{"compound": "BaSnO₃", "space_group": "Pm-3m, no. 221", "system": "cubic perovskite, uniaxial tension along [100], lateral stresses relaxed", "method": "DFT (r2SCAN)", "remark": "past the first instability in r2SCAN", "length of the most stretched Sn–O bond at 22.5% tensile strain [Å]": 2.531, "length of the most stretched Sn–O bond at 25% tensile strain [Å]": 2.583, "length of the most stretched Sn–O bond at 27.5% tensile strain [Å]": 2.635, "length of the most stretched Sn–O bond at 30% tensile strain [Å]": 2.686}